Calculated properties

Li3Ca2 (space group R-3m) was studied in r²SCAN, where its net magnetic moment equals 0.00 μB/atom.
ordered AgAlTe$_{0.5}$S$_{1.5}$ (space group C2, no. 5) was studied in r²SCAN, where its net magnetic moment equals 0.00 μB/atom.
Ag$_{16}$Hg$_8$MnSn$_7$Se$_{32}$ (space group Cm, no. 8) was studied in r2SCAN+rVV10, where its net magnetic moment equals 0.05 μB/atom.
Pd$_4$Cu$_3$Ga$_2$ (space group I4/mmm, no. 139) was studied in r²SCAN, where its net magnetic moment equals 0.00 μB/atom.
Hg7In32TcSe24 (space group P1) was studied in r2SCAN+rVV10, where its net magnetic moment equals 0.00 μB/atom.
Within vdW-DF-cx, Zr$_2$PSe$_2$ (space group P6$_3$mc, no. 186) is found to have a net magnetic moment of 0.00 μB/atom.
Within r2SCAN+rVV10, Hf4PdAg (space group P4/mmm) is found to have a net magnetic moment of 0.00 μB/atom.
La$_2$CrO$_6$ (space group C2/c, no. 15) was studied in HSE06, where its net magnetic moment equals 0.00 μB/atom.